Simulation summary

compound, symmetry, case, theory, remark, defect formation energy [eV]
Hf4TiCN4, I4/m, "neutral C-on-N antisite, 30-atom cell, from the pure elements", GGA-PBEsol, -, 1.58
trigonal InAl5Sb6, "P3m1, trigonal", "neutral point defect V_Sb (site 4 of 6), 48-atom cell, from the pure elements", r²SCAN, -, 3.81
orthorhombic RhNi4CuAl6, "Amm2, orthorhombic", "neutral point defect Ni_Al (next to 6 Al, 6 Ni and 2 Rh), 24-atom cell, from the pure elements", BEEF-vdW, doubtful: it includes the strain energy of another functional's geometry, 1.08
Ti5Cu3Al2, P3m1, "neutral Al-on-Ti antisite (site 4 of 5), 40-atom cell, from the pure elements", r²SCAN, -, -0.97